Q: What does RPBE give for CeSn3 in Pm-3m?
A: The elastic constant C33 is 80.3 GPa, the elastic constant C44 is 38.3 GPa and the elastic constant C66 is 38.3 GPa.

Task: estimate the MS2 result for rock-salt calcium selenide in Fm-3m.
Answer: elastic constant C33 117 GPa, elastic constant C44 29.0 GPa and elastic constant C66 29.0 GPa

Q: What does vdW-DF-cx give for Ta4AlC3 in P63/mmc?
A: The elastic constant C33 is 388 GPa, the elastic constant C44 is 181 GPa and the elastic constant C66 is 152 GPa.

Q: What does vdW-DF3-opt2 give for scheelite-type BaWO4 in I41/a?
A: The elastic constant C33 is 84.7 GPa, the elastic constant C44 is 28.5 GPa and the elastic constant C66 is 37.6 GPa.

Task: estimate the revPBE+D3 result for RuO2 in Pa-3.
Answer: elastic constant C33 469 GPa, elastic constant C44 164 GPa and elastic constant C66 164 GPa
Experiment gives it a C44 of 144 GPa (cubic Pa-3, Brillouin scattering).

Q: What does r²SCAN+D4 give for KPb2Cl5 (potassium lead chloride) in P21/c (remark: it relaxed far from the starting structure)?
A: The elastic constant C33 is 40.9 GPa, the elastic constant C44 is 13.2 GPa and the elastic constant C66 is 16.4 GPa.

Task: estimate the r²SCAN+D3 result for galena (lead sulfide) in Fm-3m.
Answer: elastic constant C33 148 GPa, elastic constant C44 20.4 GPa and elastic constant C66 20.4 GPa
Measurements on it find a C44 of 25 GPa (galena, single crystal, 298 K).

Q: What does r²SCAN+D4 give for SmAlO3 (samarium aluminate) in Pnma?
A: The elastic constant C33 is 414 GPa, the elastic constant C44 is 153 GPa and the elastic constant C66 is 151 GPa.